DFT results

formula & system & theory & remark & binding energy offset of the hafnium 4f7/2 photoemission peak from the substrate's own peak [eV] \\
\hline
amorphous HfO2 surface at a coverage of 6.7 F atoms per nm² & surface Hf atom (bonded to F and 5 O, and to O of the adsorbate; 3.3 Å below the adsorbate-free surface's top heavy atom) beside reacted acetic acid (split into C2H3O2 (on Hf) and H (on O)), adsorbed at an areal density of 0.84/nm² & PBEsol ΔSCF on r²SCAN+rVV10 geometries & its lab check passed, but had no case like this; one small patch, and a learned potential made the glass; the surface is metastable, as it has a lower form; other products may be lower; less sure for a transition metal in a compound & 0.24 \\